PBE+D3 run on tetragonal SrAl4 (space group I4/mmm, tetragonal), (100) surface plane, thickness t = 8.8 Å (remark: doubtful: it includes the strain energy of another functional's geometry) finished: surface energy σ = 0.98 J m-2